{"formula": "α-cristobalite SiO2(101) (4.9 single silanols/nm²)", "case": "ordered monolayer of the silanetriol C11H26O3Si (O-H* + R-Si(OH)3 → O-Si(OH)2R* + H2O, R = undecyl), 2.45 molecules per nm², 1 per cell", "xc": "rev-vdW-DF2", "remark": "this kind of calculation missed its lab check; such changes were mostly too negative; the silanes aren't cross-linked", "work function shift relative to the uncoated surface, from the vacuum potential step in the absence of band bending [eV]": -0.01}
{"formula": "S substituting for Al at the coincidence interface of NiAl(110) with Ru(0001)", "case": "one solute atom per 0.93 nm², matched at 8:15 surface cells, rotated by 30°, Ru strained by -0.2% and -2.2%", "xc": "PBEsol", "remark": "not checked against measurements; an idealized interface, with no sites tried inside the Ru", "energy of the solute at its most stable segregation site minus that on a substitutional site in bulk NiAl [eV]": -0.83}
{"formula": "the gas-phase dissociative electron attachment e⁻ + InClI2 → InI2⁻ + Cl", "xc": "B2GP-PLYP-D3(BJ)//ωB97X-D3(BJ)", "remark": "not checked against measurements", "thermodynamic threshold energy at 0 K [eV]": 0.26}
{"formula": "cyclo[C(CH2CH3)CH2CH2CH2CH]/IrSi(011), Si-terminated (axes b < a < c)", "xc": "detailed balance with unit sticking on rev-vdW-DF2", "remark": "this method missed its lab check on binding energies", "desorption rate constant at 200 °C, log10(k/s⁻¹)": 6.0, "desorption rate constant at 300 °C, log10(k/s⁻¹)": 8.1, "desorption rate constant at 400 °C, log10(k/s⁻¹)": 9.6}
{"formula": "freestanding (100)-oriented nonpolar Pbcn Hf0.5Zr0.5O2 thin film with a thickness of 6 cation layers", "case": "indexed on a 4.9 × 5.7 × 5.2 Å cell, Hf and Zr in alternate planes, at +3% biaxial strain, bare", "xc": "r2SCAN+rVV10", "remark": "the same calculation in HSE06 missed its lab check; the k-mesh can miss a band edge", "ionisation energy from the bulk band edge (mean of both faces) [eV]": 7.96}
{"formula": "amorphous-phase InGaZnO4", "case": "In atom (bonded to 5 O; to 6 O without the defect; 2.64 Å from the defect) at an O vacancy holding two H (charge +2; as one H on metal and a hydroxyl; the missing O was bonded to 2 In and 1 Zn; nearest metals In at 2.0 Å, In at 2.3 Å, Zn at 2.7 Å, Ga at 3.4 Å and Ga at 3.6 Å)", "xc": "r²SCAN", "remark": "such values missed their lab check, which had only other elements; a learned potential made the glass; the structure isn't a minimum in HSE06", "¹¹⁵In NQCC (C_Q) [MHz]": 324, "quadrupolar asymmetry parameter ηQ": 0.64}
{"formula": "the gas-phase dissociation CH2FCH2 → CH2FCH + H", "case": "parent molecule: 2-fluoroethyl radical", "xc": "PBE0-D3(BJ)//ωB97X-D3(BJ)", "remark": "not checked against measurements; a ground state's spin is unsure", "energy required to break the bond at T = 0 K [eV]": 4.54}
{"formula": "CuAu-I ordered GaInAs2", "case": "point defect As_In, an ordered alloy, in its lowest form at each charge", "xc": "HSE06", "remark": "not checked against measurements", "ε(+2/+1) − E_VBM at ΔV/V = -1.5% (hydrostatic) [eV]": 0.397, "ε(+2/+1) − E_VBM at ΔV/V = +1.5% (hydrostatic) [eV]": 0.386, "ε(+2/+1) − E_VBM at -2% biaxial (001) strain [eV]": 0.284, "ε(+2/+1) − E_VBM at +2% biaxial (001) strain [eV]": 0.439, "(+2/+1) charge transition level relative to the valence band maximum, -1% strain from uniaxial stress along [100] (tetragonal cell) [eV]": 0.327, "(+2/+1) charge transition level relative to the valence band maximum, +1% strain from uniaxial stress along [100] (tetragonal cell) [eV]": 0.376}
{"formula": "Si dangling bond (backed by two N and one O) with B in place of the Si near the interface of Si4O5N2 on Si(001)", "case": "1.9 Å into the amorphous Si4O5N2 from interface 1", "xc": "r²SCAN", "remark": "one site in one model; shallow levels aren't counted", "charge state stable for all Fermi levels in the Si band gap [e]": 0.00}
{"formula": "a-SiC:H (42 at.% H, Si40C44H60)", "case": "one Ar atom, at one cell's bottleneck, centred 1.51 Å from the nearest atom of the undisturbed glass, closest contact Ar to H 2.16 Å", "xc": "transition-state theory on r2SCAN+rVV10", "remark": "not checked against measurements; the glass is a bond-switching model; uncertain by an order of magnitude or more; a real film may be far more permeable", "decimal logarithm of the permeability P (mol m⁻¹ s⁻¹ Pa⁻¹) of that simulation cell in the dilute-gas limit at 25 °C": -34.7, "decimal logarithm of the permeability P (mol m⁻¹ s⁻¹ Pa⁻¹) of that simulation cell in the dilute-gas limit at 200 °C": -27.1, "decimal logarithm of the permeability P (mol m⁻¹ s⁻¹ Pa⁻¹) of that simulation cell in the dilute-gas limit at 400 °C": -23.2}
{"formula": "neutral Sc atom interacting with a neutral Ga atom in vacuum", "case": "lowest electronic state found, relative to the separate atoms", "xc": "scalar-relativistic Hartree-Fock", "remark": "not checked against measurements", "interatomic potential at 0.5 Å [eV]": 1168.4, "interatomic potential at 0.6 Å [eV]": 624.3, "interatomic potential at 0.7 Å [eV]": 365.3, "interatomic potential at 0.8 Å [eV]": 230.1, "interatomic potential at 0.9 Å [eV]": 151.2, "interatomic potential at 1 Å [eV]": 101.1}
{"formula": "W (110), bare", "case": "MoCl5 adsorbed on a full inhibitor layer of (dimethylamino)trimethylsilane (bound by SiMe3(NMe2) → SiC5H14N* + ½ H2; 2.0 per nm²), 1.48 nm² cell", "xc": "rev-vdW-DF2//r2SCAN+rVV10", "remark": "not checked against measurements; its electronic state is in doubt; the inhibitors move aside, over an unknown barrier", "adsorption energy of the intact molecule, negative when bound [eV]": -5.29}
{"formula": "ion-pair production in the gas phase (e + MoBr4 → MoBr3⁺ + Br⁻ + e)", "xc": "B2GP-PLYP-D3(BJ)//ωB97X-D3(BJ)", "remark": "not checked against measurements", "thermodynamic threshold energy at 0 K [eV]": 8.28}
{"formula": "Hf(SiCl3)Cl3⁻(g) → Hf(SiCl3)Cl2⁻(g) + Cl(g)", "xc": "ωB97M-V//ωB97X-D3(BJ)", "remark": "not checked against measurements", "0 K dissociation energy [eV]": 5.37}
{"formula": "GaN (hexagonal, P63mc) with 2.78% O occupancy on the N site (1.2×10²¹ cm⁻³)", "case": "periodic array of neutral dopants, at the undoped r2SCAN lattice, no spin-orbit coupling", "xc": "TASK on r2SCAN geometries", "remark": "not checked against measurements", "Fermi velocity relative to that of the undoped band, corrected for supercell zone folding": 0.99, "Bloch character of the unfolded band at the Fermi energy [%]": 88, "O contribution to the band at the Fermi level [%]": 3.9, "fraction of the band on the replaced host atom prior to doping, at the Fermi surface [%]": 1.8}
{"formula": "the reaction CH2OH* → CH2* + OH* on Al-terminated γ-TiAl(110)", "xc": "rev-vdW-DF2", "remark": "not checked against measurements", "reaction energy at infinite separation of the adsorbed species [eV]": -1.86}
{"formula": "gas-phase DEA reaction SbO2F + e⁻ → SbOF + O⁻", "xc": "r2SCAN-D4//ωB97X-D3(BJ)", "remark": "not checked against measurements", "thermodynamic threshold energy at 0 K [eV]": 0.75}
{"formula": "NiSi(010) surface step CH2OH(ad) → CHOH(ad) + H(ad) (Ni/Si-terminated, cell edges b < a < c)", "xc": "rev-vdW-DF2", "remark": "not checked against measurements", "reaction energy at infinite separation of the adsorbed species [eV]": 0.25}
{"formula": "m-HfO2", "case": "point defect N_O, on the O site with 3 Hf neighbours at a mean 2.08 Å, net spin 0 μB at charge +1 and 1 μB at charge 0", "xc": "HISS", "remark": "one charge is never the lowest (negative U); a lower electronic state was found; such values missed their lab check", "reorganisation energy λ for q = +1, starting at the q = 0 equilibrium geometry [eV]": 2.53}
{"formula": "amorphous-phase In2O3", "case": "In atom (with a share of the trapped electrons; neighbours O at 2.10, 2.17, 2.25, 2.28 and 2.37 Å; nearest metal In at 2.94 Å; 5.31 Å from the defect) at interstitial H (charge -1; as a hydroxyl; nearest metals In at 2.5 Å, In at 2.5 Å, In at 2.6 Å, In at 2.8 Å and In at 2.8 Å)", "xc": "r²SCAN", "remark": "such values missed their lab check, which had only other elements; a learned potential made the glass; it may ionize in a larger cell; metals trap two of the electrons, and in HSE06 such forms are almost never as stable as charge +1; includes a lasting rearrangement of the glass", "¹¹⁵In NQCC (C_Q) [MHz]": 217, "quadrupolar asymmetry parameter ηQ": 0.56}
{"formula": "4H-SiC", "case": "point defect Ta_C, 4H polytype, quasi-cubic (k) C site, charge +1, Ta relaxed off the site, no free-carrier scattering, averaged over directions", "xc": "r2SCAN + T-matrix and Boltzmann transport", "remark": "this method missed its lab check on dopants that give free carriers; the defect's scattering is probably a little low", "phonon thermal conductivity at room temperature and a defect density of 1 × 10¹⁷ cm⁻³ [W/mK]": 421, "κL at room temperature with 1 × 10¹⁸ defects/cm³ [W/mK]": 378, "phonon contribution to the thermal conductivity at room temperature with 1 × 10¹⁹ defects per cm³ [W/mK]": 257, "phononic thermal conductivity at room temperature with 1 × 10²⁰ defects per cubic centimeter [W/mK]": 101}
{"formula": "B2 AgSc", "xc": "r²SCAN", "remark": "not checked against measurements", "electron-phonon coupling strength λ": 0.386, "transport lambda from the Eliashberg transport spectral function, 2∫α²_trF(ω)/ω dω": 0.492, "Allen-Dynes logarithmic average phonon frequency [meV]": 10.2}
{"formula": "neutral hydrolysis of the Si–H bond of SiGe in aqueous media (cluster model: Si(GeH3)F2–H)", "case": "3 further explicit waters, in pure water, associative path", "xc": "PBE0-D3(BJ)/SMD//B3LYP-D4", "remark": "this method missed its lab check", "Gibbs free energy of association of the separated reactants into the reactant complex at 25 °C [kJ mol⁻¹]": 21.7, "free energy of TS1 with respect to the isolated reactants at 25 °C (Si–O formation with 2 H transfers) [kJ mol⁻¹]": 43.7, "ΔGIM relative to the sum of the isolated reactants (adduct intermediate, T = 25 °C) [kJ mol⁻¹]": 24.6, "Gibbs free energy of TS2 (Si–H bond cleavage with H transfer) relative to the separated reactants at 25 °C [kJ mol⁻¹]": 56.5, "ΔG of the product complex vs. separated reactants (25 °C) [kJ mol⁻¹]": -78.1}
{"formula": "encounter complex of Si(OCH3)3(CH2CH2CH3) and SiF(OH)(OSiH3)2 on the gas-phase pathway to Si(OCH3)2(CH2CH2CH3)(OSiF(OSiH3)2) and CH3OH", "case": "singlet; second reactant: a molecular model of a silanol beside a fluoride; surface modeled: silica", "xc": "ωB97X-D3(BJ)", "entropy relative to the separated reactants at 298 K and 1 bar [J/(mol K)]": -217.0, "Hirshfeld fragment charge (first reactant) [e]": 0.17}
{"formula": "gaseous MoO2EtCl⁻", "case": "doublet, anion of: chloro(ethyl)dioxomolybdenum", "xc": "ωB97X-D3(BJ)", "zero-point energy [eV]": 1.950}
{"formula": "wurtzite BeO", "sg": "P63mc", "case": "interstitial Ru", "xc": "DD-RSH-CAM", "nearest-neighbour Ru–Be distance, charge state -1 [Å]": 1.85, "nearest-neighbour Ru–Be distance, charge state -2 [Å]": 1.88, "nearest-neighbour Ru–Be distance, charge state -4 [Å]": 1.91}
{"formula": "beta-Ga2O3", "case": "point defect V_O, charge 0, on the O site with 3 Ga at 1.84 to 1.94 Å", "xc": "r²SCAN", "remark": "the vacancy's electrons may be shared out unevenly", "q_Bader(Ga) for one atom 3.4 Å from the defect center [e]": 1.91}
{"formula": "amorphous In-Ga-Zn oxide (In:Ga:Zn = 1:2:1)", "case": "O atom (neighbours Ga at 1.80 Å (which has 4 O), Ga at 1.87 Å (4 O), Ga at 1.91 Å (5 O)), defect-free, quenched sample 1", "xc": "r2SCAN ΔSCF", "remark": "not checked against measurements; a learned potential made the glass", "ΔBE(O 1s) relative to the O mean in the defect-free film [eV]": 0.93}
{"formula": "rutile TiO2 with 2 Al_Ti and 1 V_O per 16-f.u. cell", "case": "lowest arrangement found, (110) film clamped to the lattice of RuO2, space group Cm, the ideal rutile cell's axes a ≤ b", "xc": "PBEsol", "remark": "the same calculation in r2SCAN+rVV10 missed its lab check; the rutile cell can't hold a distortion that may lower it; for one orientation of the dopants; the cell is polar, so this may be a frozen ferroelectric's response; r2SCAN+rVV10 missed a lab check of how strain shifts anatase's soft mode; undoped rutile TiO2 comes out much too soft", "ω_soft (E ∥ a) [1/cm]": 99, "frequency of the soft mode polarized along b [1/cm]": 99, "ω_soft (E ∥ c) [1/cm]": 94, "soft-mode share of the a-axis lattice permittivity": 0.11, "soft-mode fraction of the ionic dielectric tensor component ε_ion,bb": 0.11, "ratio of the soft-mode dielectric strength to the ionic permittivity along c": 0.19}
{"formula": "CH2OH* on CH2CHCH2-precovered Rh(111), 3.0 CH2CHCH2 nm⁻²", "case": "1.01 nm² cell", "xc": "rev-vdW-DF2", "remark": "this method missed its lab check on clean surfaces", "E_f [CH4(g)/H2O(g)/H2(g) reference] [eV]": 1.12, "adsorption energy difference from the bare surface (positive if weaker) [eV]": 0.22}
{"formula": "MoO(CH2CHCH2)/Mo(111)", "xc": "rev-vdW-DF2", "remark": "this method missed its lab check", "formation energy (reference phases: Mo(s), CH4(g), H2O(g), H2(g)) [eV]": 0.04}
{"formula": "bilayer of α-In2Se3-type Ga2S3 (fourfold side down) on α-In2Se3-type Ga2S3 (fourfold side up) sliding from AcBbA BcCaB to AcBbA CaAbC stacking", "case": "sites lettered from the bottom, anions in capitals", "xc": "LDA", "remark": "the same calculation in r2SCAN+rVV10 missed its lab check", "width of a shear domain wall in the Frenkel–Kontorova model [nm]": 4.28}